First-principles data

| crystal | space group | system | method | remark | result | measured |
|---|---|---|---|---|---|---|
| Pt3O4 | Pm-3n | - | GGA-PBEsol | - | V/N 12.4 Å³/atom | - |
| LaPdAs | P63/mmc | Zn substituting for As, 1 in 8 | GGA-PBEsol | - | ΔE_sub 2.31 eV | - |
| TiVAl₂ | I4/mmm | neutral Al vacancy, cell size N_atoms = 36 | SCAN+rVV10 | - | density of states within about 0.4 eV of the Fermi energy 0.683 states/eV per atom | - |
| germanium(II) telluride | R3̄m | 2D sheet, 1L | r2SCAN+SOC | - | EA 3.78 eV | GeTe (R3m): electron affinity 4.2 eV (2e+20 carriers per cm³, from Al-Al2O3-GeTe junction, tunnelling) |
| WMoS₃Se | Imm2 | Fe replacing Mo (site 1 of 2), site fraction 1/4 | r2SCAN+D3(BJ) | - | unit-cell edge length a 3.208 Å; lattice parameter b 24.99 Å; c 5.546 Å; ⟨d⟩ from the doped site to its 6 NNs 2.352 Å; lattice volume change on a per-atom basis -0.436 % | - |
| CoGa₂(010) slab | Cmcm | 12.6 Å thick film | r2SCAN meta-GGA | - | vacuum work function 4.04 eV | - |
| α-phosphorus(V) nitride | C2/c | - | HSE06 hybrid DFT | - | computed widest DOS gap near the Fermi level E_F 5.056 eV; computed energy gap between occupied and unoccupied states 5.056 eV | P3N5 (amorphous): optical gap 5.1 eV (film, approximate value) |
| MnCu4S5 | I-4 | (100) surface, 16.2 Å film | r2SCAN meta-GGA | doubtful | vacuum work function 5.94 eV | - |
| wadsleyite (Mg2SiO4) | Imma | Cr substituting for Si, 1 in 4 | sX-LDA | - | computed widest DOS gap near the Fermi level E_F 3.948 eV; computed energy gap between occupied and unoccupied states 3.948 eV; total spin magnetic moment of the cell 2 μ_B; largest atomic spin magnetic moment 2.361 μ_B | undoped Mg2SiO4 (forsterite, Pnma): band gap 7.8 eV |
| Hf2Zr2SnS10 | C2/m | - | r2SCAN meta-GGA | doubtful: it includes the strain energy of another functional's geometry | ΔH_f -1.54 eV per atom | - |
| Nb₂Ni₂GeSi(010) slab | Pmc2₁ | 14.2 Å thick film | HSE06 hybrid DFT | - | vacuum work function 4.12 eV | - |
| Be₂Ge₂PAs₃ | C2 | - | DFT-LDA | - | V/N 18.6 Å³/atom | - |
| Sc₃In₂Te₆(110) slab | C2/m | 5.9 Å thick film | HSE06 hybrid DFT | - | density of states within about 0.2 eV of the Fermi energy 0.390 states/eV per atom | - |
| HfTa₄Si₃(101) slab | I4/mcm | 11.3 Å thick film | r2SCAN meta-GGA | - | density of states within about 0.2 eV of the Fermi energy 0.585 states/eV per atom | - |
| Ir₄MgCd₂Si | Amm2 | - | MACE-MPA-0 (machine-learned potential) | doubtful: it relaxed to a cell whose proportions differ from the given one's by over 8% | ΔH_f -0.11 eV per atom | - |
| Cu₂GaAlTe₄ | I4̄2m | neutral Al vacancy, relative to the pure elements, supercell of 32 atoms | HSE06 hybrid DFT | doubtful: it includes the strain energy of another functional's geometry | defect formation enthalpy ΔH_f 3.43 eV | - |
| Cd₄SSe₂Te(100) slab | I4̄2m | 9.2 Å thick film | HISS | doubtful: the cell's symmetry or starting geometry may have kept it from a lower structure | computed direct band gap 1.313 eV | - |
| SnGeSe4 | P-42c | - | r2SCAN+D3(BJ) | - | computed direct band gap 0.845 eV | - |
| Sc₅SbTe₄ | I4/m | S replacing Te, site fraction 1/12 | r2SCAN+SOC | - | density of states within about 0.4 eV of the Fermi energy 0.618 states/eV per atom | - |
| MnFe₂Co₂ | P3m1 | - | r2SCAN meta-GGA | doubtful: it includes the strain energy of another functional's geometry | ΔH_f 0.42 eV per atom | - |
| RuPt | P4/nmm | - | BEEF-vdW | - | computed E_g 0.00 eV | - |
| Ba2F2BrI | P4mm | Te substituting for Br, 1 in 4 | GGA-PBEsol | doubtful: two programs disagree under PBEsol | largest atomic spin magnetic moment 0.647 μ_B | - |
| ruthenium monoboride | I4₁md | - | r2SCAN meta-GGA | - | V/N 10.1 Å³/atom | - |
| MgAgBi(110) slab | F4̄3m | 21.1 Å thick film | r2SCAN+SOC | doubtful: it includes the strain energy of another functional's geometry | surface energy γ 0.53 J m⁻² | - |